First-principles data

When Sc2Rh4InGa (P4/mmm) is calculated with r²SCAN, the superconducting transition temperature for μ* = 0.10 is 0.00 K and the superconducting transition temperature for μ* = 0.16 is 0.00 K.

When permingeatite (Cu3SbSe4) is calculated with PBEsol + SOC, the superconducting transition temperature for μ* = 0.10 is 0.00 K and the superconducting transition temperature for μ* = 0.16 is 0.00 K.

We ran PBEsol + SOC on TiW3 (P4/mmm, No. 123) and found that its superconducting transition temperature for μ* = 0.10 is 0.93 K and its superconducting transition temperature for μ* = 0.16 is 0.14 K.

When Sc2PtAuGe2 (P3m1, No. 156) is calculated with r²SCAN, the superconducting transition temperature for μ* = 0.10 is 0.00 K and the superconducting transition temperature for μ* = 0.16 is 0.00 K.